Calculated properties

PET-OMat-S (machine-learned potential) run on MnCoSi2 (P4/mmm), neutral Co-on-Mn antisite, 32-atom cell, from the pure elements finished: formation enthalpy = 0.18 eV
HSE06+D3 run on hexagonal Br2FY (No. 194), two-dimensional crystal, 1-layer finished: calculated minimum direct band gap = 5.220 eV